PBEsol gives a neutral Cr vacancy in Cr2FeRhN in P4/mmm (30-atom cell) (remark: doubtful) a N(E) within ~0.4 eV of E_F of 1.114 states/eV per atom, a DOS spin polarization near E_F of -8.15 %, a total spin moment per cell of 3.145 μ_B and a largest local spin magnetic moment μ_spin of 1.371 μ_B.

PBEsol gives a neutral rhodium vacancy defect in Fe5Rh in P-3m1, No. 164 (36 atoms per supercell) a N(E) within ~0.4 eV of E_F of 0.912 states/eV per atom, a DOS spin polarization near E_F of 4.53 % and a largest local spin magnetic moment μ_spin of 2.656 μ_B.

r2SCAN+SOC gives a zinc atom occupying a platinum lattice site in PtNi2Cu5 in Pbam, No. 55 (1 out of 4) a N(E) within ~0.4 eV of E_F of 0.685 states/eV per atom.

BEEF-vdW predicts that a lithium atom occupying a tantalum lattice site (site 2 of 2) in 4Hb-TaS2 in P63/mmc, No. 194 (1 out of 12) has a N(E) within ~0.4 eV of E_F of 0.475 states/eV per atom.